Simulation summary

Re4Si7 (Cm, No. 8); HSE06 + SOC; intrinsic Seebeck coefficient along the direction of highest electrical conductivity at 300 K: 322 μV K⁻¹; intrinsic Seebeck coefficient along the direction of highest electrical conductivity at 600 K: 160 μV K⁻¹; intrinsic Seebeck coefficient along the direction of highest electrical conductivity at 900 K: 110 μV K⁻¹; thermopower S at 300 K (undoped, direction of second-highest electrical conductivity): 341 μV K⁻¹; thermopower S at 600 K (undoped, direction of second-highest electrical conductivity): 226 μV K⁻¹; thermopower S at 900 K (undoped, direction of second-highest electrical conductivity): 186 μV K⁻¹
In2Se3 (Imm2); HSE06 + SOC; intrinsic Seebeck coefficient along the a axis at 600 K: -334 μV K⁻¹; intrinsic Seebeck coefficient along the a axis at 900 K: -210 μV K⁻¹; b-axis Seebeck coefficient αb (undoped, T = 600 K): -976 μV K⁻¹; b-axis Seebeck coefficient αb (undoped, T = 900 K): -672 μV K⁻¹; Seebeck coefficient along c at zero doping and T = 600 K: -794 μV K⁻¹; Seebeck coefficient along c at zero doping and T = 900 K: -549 μV K⁻¹